Computed values

Compound; Symmetry; System; Theory; Remark; Result
Fe-Co-Cu compound Fe₂Co₃Cu₃; P4mm; -; DFT-r2SCAN; -; "DOS within ~0.4 eV of E_F 0.661 states/eV per atom; near-E_F spin polarization -61.63 %; maximum atom-resolved spin moment 2.951 μB"
molybdenum chromium carbide MoCrC₂; P6₃/mmc; neutral molybdenum antisite on the chromium site, calculated in a cell of 32 atoms; DFT-PBE; -; DOS within ~0.4 eV of E_F 0.372 states/eV per atom
ordered Sn₀.₅Ge₀.₂₅Si₀.₂₅; P3m1; neutral oxygen interstitial, calculated in a cell of 32 atoms; DFT (LDA); -; DOS within ~0.4 eV of E_F 0.136 states/eV per atom
RhTe₂ (rhodium ditelluride); Pa3̄; -; DFT (LDA); -; DOS within ~0.4 eV of E_F 0.636 states/eV per atom
CdSnTe3; R3m; Sb substituting for Sn, 25% Sb; DFT-PBE; -; DOS within ~0.4 eV of E_F 0.598 states/eV per atom
B₃N₂P; P3m1; -; PW91; -; DOS within ~0.4 eV of E_F 0.029 states/eV per atom
V-Co-Ni-Sn compound V₂CoNi₃Sn₂; Pn3̄m; -; WC; -; "DOS within ~0.4 eV of E_F 1.235 states/eV per atom; near-E_F spin polarization 22.61 %; maximum atom-resolved spin moment 0.792 μB"
rock salt titanium(III) nitride; Fm3̄m; carbon substitutional on nitrogen, 1/16 substitution; DFT (LDA); -; DOS within ~0.4 eV of E_F 0.388 states/eV per atom
PtGe2; Pnnm; Ga substituting for Ge, under +1% of biaxial strain in the (100) plane, 25% Ga; DFT-PBE; -; DOS within ~0.4 eV of E_F 0.450 states/eV per atom
ZrSnS₂Se₂; P2/m; phosphorus substitutional on selenium, 12.5% P substitution; PBE+D3(BJ); -; DOS within ~0.4 eV of E_F 0.240 states/eV per atom
Sn₂Si₄C₅Ge; Pm; bismuth substitutional on tin (4-fold site), 1/4 substitution; DFT-PBEsol; -; DOS within ~0.4 eV of E_F 0.139 states/eV per atom
ordered Ta₀.₅Nb₀.₅Ru₃; P4/mmm; neutral vacancy on the tantalum sublattice, calculated in a cell of 32 atoms; DFT-PBEsol; -; DOS within ~0.4 eV of E_F 1.185 states/eV per atom
Fe-Al compound FeAl₆; Cmcm; neutral boron interstitial, calculated in a cell of 28 atoms; DFT-PBEsol; -; DOS within ~0.4 eV of E_F 0.374 states/eV per atom
CsCl-type LiHg; Pm3̄m; silver substitutional on mercury, 1/16 substitution; optB88-vdW; -; DOS within ~0.4 eV of E_F 0.321 states/eV per atom
ordered Hf₀.₅Ti₀.₅H; Pm; -; vdW-DF-cx; -; DOS within ~0.4 eV of E_F 0.556 states/eV per atom
Sn3Si; P-4m2; -; optB88-vdW; -; DOS within ~0.4 eV of E_F 0.092 states/eV per atom
Ga₆N₃AsP₂; P31m; zinc substitutional on gallium (next to 3 N), 5.56% Zn substitution; DFT (LDA); -; DOS within ~0.4 eV of E_F 0.106 states/eV per atom
Fe-Rh-Co compound Fe₅Rh₄Co; P4/m; -; DFT-PBEsol; doubtful: the average over energy may be far from the value at the Fermi level itself, and can even change the other way; "DOS within ~0.4 eV of E_F 0.943 states/eV per atom; near-E_F spin polarization -56.99 %"
ordered Sn₀.₅Ge₀.₅; P3m1; -; RPBE; -; DOS within ~0.4 eV of E_F 0.125 states/eV per atom
RuNiGe4; R-3m; -; DFT-r2SCAN; -; DOS within ~0.4 eV of E_F 0.452 states/eV per atom
NbMo3Se8; Pmm2; Cl substituting for Se (site 3 of 4), 1 in 16; PBE+D3(BJ); -; DOS within ~0.4 eV of E_F 0.345 states/eV per atom
W2ReMoS7Se; Pm; -; PBE+D3(BJ); -; "DOS within ~0.4 eV of E_F 0.226 states/eV per atom; mixing enthalpy with respect to Pm W₂Mo₂S₇Se and Pm W₂Re₂S₇Se -2.757 meV per atom"
WReO4; -; sheet; DFT-PBE; -; DOS within ~0.4 eV of E_F 0.374 states/eV per atom
Al₃V₃C₄O₄; Pm; neutral vacancy on the vanadium sublattice (next to 2 C and 3 O), calculated in a cell of 28 atoms; DFT-PBE; -; "DOS within ~0.4 eV of E_F 0.214 states/eV per atom; near-E_F spin polarization 46.03 %; total magnetic moment per cell 2.647 μB; maximum atom-resolved spin moment 0.840 μB"